First-principles data

We ran HSE06-D3(BJ) on r2SCAN+rVV10 geometries on an antiparallel bilayer of MoS2 in AbA AcA stacking (stacking written from the bottom layer up, anion sites capitalized) (remark: not checked against measurements; sensitive to the layer spacing, which this method didn't relax) and found that its energy relative to AbA BaB stacking is 110.69 meV per unit cell. When the Ga-H pair (Ga_Hf–Hᵢ) in HZO in Pc, monoclinic (polar orthorhombic phase, Hf and Zr in alternate (001) planes, charge 0, C1 symmetry, local vibrational mode: the highest of 2, mainly a stretch of O-H) is calculated with HSE06 at r2SCAN's lattice, the harmonic vibrational wavenumber is 3562 1/cm. When the loss of one H atom from adsorbed BH₃ to the Mo(110) surface, leaving BH₂* and H*, at a chlorine precoverage of 5.3 atoms per nm² (periodic surface cell of 1.12 square nanometres) is calculated with harmonic transition-state theory on r2SCAN+rVV10//rev-vdW-DF2 (remark: the same calculation in rev-vdW-DF2 missed its lab check on clean surfaces' barriers; any barrier to entering the layer is left out), the log10 of the reactive sticking probability at 300 °C, assuming no blocking by the layer is 0.0. When an inhibitor layer of butanethiol (bound by BuSH + OH* → C4H9S* + H2O) on hydroxylated m-ZrO₂(1̄11) slab carrying 4.5 bridging OH per nm² (1.33 nm² periodic slab model) is calculated with rev-vdW-DF2//r2SCAN+rVV10 (remark: r2SCAN+rVV10 missed its lab check on layers' densities and losses), the mean reaction energy of the molecules added between 0 and 0.8 per nm² is -0.32 eV, the mean reaction energy of the molecules added between 0.8 and 1.5 per nm² is -0.30 eV, the mean reaction energy of the molecules added between 1.5 and 2.3 per nm² is -0.34 eV, the mean reaction energy of the molecules added between 2.3 and 3 per nm² is 0.03 eV and the mean reaction energy of the molecules added between 3 and 3.8 per nm² is 0.23 eV. We ran HSE06 ΔSCF on r2SCAN+rVV10 geometries on an O atom (bonded to C and Bi; one of 3 alike) of gaseous tris(tert-butoxo)bismuth (Bi(OtBu)3) (isolated molecular species) (remark: its lab check passed, but lacked some of these elements) and found that its O 1s binding energy (referenced to the vacuum level, calibrated to one measured line) is 535.94 eV and its O 1s XPS peak shift in binding energy, referenced to O with 2 bonded H neighbours in H₂O vapour is -3.96 eV. When F⁺ fragment ion production via e⁻ + TaH₂F → TaH₂ + F⁺ + 2e⁻ in the gas phase is calculated with B2GP-PLYP-D3(BJ)//ωB97X-D3(BJ) (remark: not checked against measurements; a ground state's spin is unsure), the 0 K thermochemical threshold energy is 24.29 eV. When the reaction Li* + F* + CH4(g) → Li vacancy + Li(CH3)(g) + HF(g) at a top Li atom (originally bonded to 5 F) on LiF(100) slab (in-plane supercell area: 1.18 nm2) is calculated with RPBE//r2SCAN+rVV10 (remark: r2SCAN+rVV10 missed its lab check on which materials etch), the energy change of the overall reaction per etched atom is 5.82 eV. We ran ωB97M-V/C-PCM//B3LYP-D4 on Si-N bond breaking in silicon nitride (modeled by the cluster Si(NH₂)₂F-NHSiH₃) by an aqueous F⁻/NH₄⁺ etchant (associative reaction path, 1 M etchant as a preformed complex, 3 added explicit waters) (remark: this method missed its lab check; the change with temperature is unreliable; probably overstates the barrier, as another protonated group would leave first; ωB97M-V's Si-N barriers are far below those from measured etch rates) and found that its log10(k_Eyring/s⁻¹) per bond at 80 °C with 1 mol/L pre-associated etchant is 5.3. We ran transition-state theory on HSE06-D3(BJ)//r2SCAN+rVV10 on the reaction PH2* → PH* + H* (decomposition of an adsorbed fragment; the group's H moves to a surface Si atom that is two bonds from its site, and its P atom bonds to a surface Si atom that is two bonds from its site) at the two atoms of one dimer (Si-PH2 and Si-H) on otherwise clean Si(001)-2×1, strained by −1.5% in its plane (2.29 nm² cell) (remark: r2SCAN+rVV10 missed its lab check on barriers; a bare dimer is flat rather than buckled in some state) and found that its log k (base 10, s⁻¹), 400 °C is 5.5, its log k (base 10, s⁻¹), 600 °C is 7.2, its log k (base 10, s⁻¹), 800 °C is 8.2 and its log k (base 10, s⁻¹), 1000 °C is 8.9. When a substitutional chlorine impurity (Cl_O) in an amorphous oxide of In and Zn in the atomic ratio 1:1 is calculated with hybrid DFT (HSE06) (remark: a learned potential made the glass; not checked against measurements; some sites trap no further electrons; some of its traps are shallow in r2SCAN, and may ionise in a larger cell), the standard deviation among sites of the thermodynamic charge transition level (+1/-1) is 0.32 eV. We ran optB88-vdW//r2SCAN+rVV10 on the reaction Ru(EtCp)2 → C14H17Ru* + H* (by C-H scission; Ru(EtCp)2 = bis(ethylcyclopentadienyl)ruthenium) on amorphous WO₃ surface bearing 4.1 OH groups per square nanometer, a model of the native oxide on W metal (1.46 nm² periodic slab model) (remark: not checked against measurements; one patch of a glass that a learned potential made) and found that its reaction energy with the products still adsorbed, referenced to the separated reactants is 0.17 eV. We ran LC-ωPBE-D3(BJ)/SMD//B3LYP-D4 with no outer waters on the aqueous conversion of [Cu(C4H4O5)(H2O)5] (octahedral, doublet, ligand bound by 1 carboxyl O, protonated at alcohol O) to [Cu(C4H4O5)(H2O)2] (square pyramidal, doublet, ligand bound by 1 alcohol OH and 2 carboxyl O, protonated at coordinated alcohol O) (balanced by liquid water; ligand, in any protonation state: L-malate) (remark: not checked against measurements) and found that its change in standard Gibbs free energy at 25 °C is -29.3 kJ mol⁻¹. When a 6-atom aluminum nucleus on clean TiN(111) (Ti-terminated) (most stable structure that is 3D or stands on the surface) is calculated with DFT (PBEsol) (remark: the slab's magnetism may be an artefact), the shortest Al-Al bond length in the cluster is 2.60 Å, the shortest interatomic distance to Ti in the surface is 2.63 Å, the Bader charge transfer from the cluster to the support (positive when the cluster loses electrons) is -1.95 e, the cluster-projected net spin moment, Hirshfeld scheme is 0.0 μ_B and the binding energy of the cluster to the surface, relative to the free cluster in the same frozen geometry (positive if bound) is 13.74 eV. When the formation of [Ti(C₄H₅NO₄)(OH)₂(H₂O)] from [Ti(OH)₄(H₂O)₂] and C₄H₇NO₄ in aqueous solution with release of 3 H₂O (ligand, in any protonation state: iminodiacetate) is calculated with ωB97M-V/SMD//B3LYP-D4 with no outer waters (remark: not checked against measurements, and ωB97M-V/SMD's mean absolute error on binding constants is 8.1 log units), the decadic logarithm of K_eq at 25 °C is 14.8 and the Δ_rG° at 25 °C is -84.6 kJ mol⁻¹. We ran DFT (r2SCAN) on an O atom (bonded to 1 Ga and 3 Zn; 2.82 Å from the defect) at an O vacancy holding one H (charge -1; as H on metal; the missing O was bonded to 2 In and 2 Zn; nearest metals Zn at 2.1 Å, In at 2.2 Å, In at 2.3 Å, Zn at 2.3 Å and Ga at 3.4 Å) in underdense amorphous InGaZnO₄ of density 5.24 g/cm³ (remark: such values missed their lab check; a learned potential made the glass; it may ionize in a larger cell; metals trap two of the electrons, and in HSE06 such forms are almost never as stable as charge +1) and found that its C_Q(¹⁷O) is -3.00 MHz and its asymmetry parameter of the nuclear quadrupole interaction is 0.54. When a Ti atom (in C6H18N3Ti; bonded to 3 N, and to 2 O of the surface) of the adsorbed product of the step Ti(NMe2)4 → Ti(NMe2)3* + NMe2* on O(2×2)/Ru(0001) surface with hcp-site O at 1/4 ML coverage (coverage 0.99 × 10¹⁴ cm⁻²) is calculated with RPBE ΔSCF on r2SCAN+rVV10 geometries (remark: its lab check passed, but had no case like this; its calibration, in a metal, may not carry over; the product may have lower forms; less sure for a transition metal in a compound), the Ti 2p3/2 binding energy (referenced to the Fermi level, calibrated to one measured line) is 455.27 eV. When the reaction N-H* + MoCl5 → N-MoCl4* + HCl at a full inhibitor layer of butylamine (bound by BuNH2 → C4H11N*; 1.7 per nm²) on a-Si₃N₄ surface bearing 4.3 NH₂ groups and 4.3 NH groups per nm² (surface cell area 1.16 nm², p = 10 Pa) is calculated with transition-state theory on HSE06-D3(BJ)//r2SCAN+rVV10 (remark: not checked against measurements; an unconfirmed saddle; its edge-sharing tetrahedra may be unusually reactive; its electronic state is in doubt; one patch of a glass that a learned potential made; the separated products may be too high; the slab has a lower form; with estimated vibrations), the log₁₀ of the net reaction rate per surface site (s⁻¹) at 250 °C, side reactions ignored is 4.0, the log₁₀ of the net reaction rate per surface site (s⁻¹) at 400 °C, side reactions ignored is 4.1 and the log₁₀ of the net reaction rate per surface site (s⁻¹) at 550 °C, side reactions ignored is 4.0. We ran r2SCAN+rVV10//rev-vdW-DF2 on gaseous Sn2F4 in the saturated vapor over solid Sn2F4 (molecules joined by long bonds, space group C2/c, 4 formula units per primitive cell) (remark: the same calculation in rev-vdW-DF2 missed its lab check on differences between like compounds; melting and decomposition are ignored) and found that its vapour-phase mole fraction at the temperature where the vapour pressure reaches 1 Torr is 0.63. We ran LDA on r2SCAN+rVV10 geometries on tetragonal (P4mm) BaTiO₃(001) sandwiched between SrO-terminated SrRuO₃(001) electrodes under short-circuit conditions (17 cation planes thick, ending in TiO2, cubic perovskite SrRuO3 strained to fit the film, abrupt single-domain model, with Hf in place of all the outermost cations at its top interface) (remark: not checked against measurements; a band edge may be pinned at the Fermi level; such voltages were far off in lab checks, mostly with the wrong sign) and found that its built-in potential at zero displacement field (top minus bottom electron barrier) is -0.08 V. We ran LAK + Landauer transport on the Σ43 (761)[-111] symmetric tilt grain boundary in fcc Ir (remark: the same calculation in r2SCAN missed its lab check) and found that its specific resistance (resistance × area) is 0.444 fΩ m², its ⟨R⟩, average electron reflection probability is 46.8 % and its Landauer conductance per unit cross-sectional area is 1.054 ×10¹⁵ S/m². When the Al(CH₂CHCH₂)(C₂H₅)* fragmentation step giving Al(CH₂CHCH₂)* + C₂H₅* on an IrAl(110) slab with an Al/Ir mixed termination is calculated with harmonic transition-state theory on r2SCAN+rVV10//rev-vdW-DF2 (remark: the same calculation in rev-vdW-DF2 missed its lab check on barriers), the log10 of the forward rate constant in s⁻¹ at 200 °C is 1.6, the log10 of the forward rate constant in s⁻¹ at 300 °C is 3.5, the log10 of the forward rate constant in s⁻¹ at 400 °C is 4.8 and the log10 of the site-normalized backward rate constant in s⁻¹ at unit coverages, 300 °C is 7.4. We ran r2SCAN+rVV10 on the reaction O-H* + Sn(NMe2)4 → O-Sn(NMe2)3* + HNMe2 (first ligand exchange) on alpha-cristobalite SiO₂ (101) surface, single silanol coverage 4.9 /nm² (1.63 nm² simulation cell) (remark: this method missed its lab check on barriers; no saddle was found; the barrier from the intact adsorbed state is unknown) and found that its barrier height with respect to the start of the path is 0.00 eV and its E_a,overall incl. desorption (largest energy increase from any state to a later one) is 0.67 eV. We ran r2SCAN+rVV10 on the reaction Br* + H* → HBr(g) (recombinative desorption) at two neighbouring top atoms (Si-Br and Si-H) on 4H-SiC(0001) with all other surface sites terminated by H (computational cell spanning 0.98 nm^2) and found that its Δμ_z per cell (z outward, surface after the step minus surface before, any gaseous product removed) is 0.05 e Å. We ran DFT (r2SCAN) on the C-H pair (C_N–Hᵢ) in wurtzite aluminum nitride in P6₃mc, hexagonal (charge 0, atom: N with 4 Al at 1.87 to 1.89 Å, 3.2 Å from the defect) and found that its ground-state Bader charge of N is -2.40 e and its Bader charge difference Δq of N (defective minus pristine crystal) is 0.00 e. We ran DFT (r2SCAN) on a Ga atom (bonded to 5 O; 3.58 Å from the defect) at interstitial H (charge -1; as H on metal; nearest metals Ga at 1.6 Å, Ga at 1.9 Å, Ga at 2.6 Å, Zn at 2.7 Å and Zn at 3.2 Å) in amorphous ternary oxide containing gallium and zinc in a mole ratio of 2 to 1 (remark: such values missed their lab check; a learned potential made the glass; usually not the lowest form at this charge) and found that its ⁷¹Ga QCC (C_Q) is 15.8 MHz and its asymmetry parameter of the nuclear quadrupole interaction is 0.71. We ran rev-vdW-DF2 on CH3NC(CH3)(O)O adsorbed on Cu(111) (remark: this method missed its lab check; some starts fell apart, so it may be short-lived) and found that its formation energy relative to CH₄(g), NH₃(g), H₂O(g) and H₂(g) is 4.50 eV. When WCl₃⁺ formation from gaseous WFCl₃⁺ by neutral loss of F is calculated with ωB97M-V//ωB97X-D3(BJ) (remark: not checked against measurements; a ground state's spin is unsure), the dissociation energy D_0 is 5.07 eV. When the reactant complex of the gas-phase ligand exchange Rh(CH2CHCHCH2)Cp + AlCl3 → Rh(CH2CHCHCH2)Cl + AlCpCl2 (singlet) is calculated with ωB97M-V//ωB97X-D3(BJ) (remark: not checked against measurements), the relative enthalpy at 298 K (vs. separated reactants) is -111.2 kJ mol⁻¹. When the dissociative (e,2e) reaction of gas-phase GeN leading to N⁺ and atomic Ge (parent molecule: germanium mononitride) is calculated with r2SCAN-D4//ωB97X-D3(BJ) (remark: not checked against measurements; an atom's spin-orbit lowering may be too small), the 0 K thermochemical threshold energy is 18.30 eV. When Al(C2H5)2(dmap) adsorbed on Al/Ni-terminated NiAl(110) (dmap: 1-dimethylamino-2-propoxide) is calculated with RPBE//rev-vdW-DF2 (remark: the same calculation in rev-vdW-DF2 missed its lab check), the adsorption energy, with more negative values meaning stronger binding is 0.26 eV and the E_f [Al(s)/CH₄(g)/H₂O(g)/NH₃(g)/H₂(g) references] is 8.03 eV. When the ligand-exchange pathway from MoO₂I₂ + SiH₂Cl₂ to MoH(O)₂I + SiHCl₂I in the gas phase is calculated with ωB97M-V//ωB97X-D3(BJ) (remark: not checked against measurements), the ΔH‡ (298 K, singlet path, vs. separated reactants) is 105.9 kJ mol⁻¹. We ran DFT (PBEsol) on wurtzite AlN with In on 4.17% of the cation sites and Y on 4.17% of the cation sites (stress-free, one quasi-random Al44In2Y2N48 cell) (remark: not checked against measurements) and found that its cell length a is 3.160 Å and its cell length c is 5.037 Å.